At the HSE06 level, MoSn5 (I4/mcm) shows a computed E_gap of 0.00 eV.

According to r2SCAN, Ta2NbWSi8 (P2/m) has an average DOS within approximately ±0.4 eV of the Fermi level of 0.226 states/eV per atom.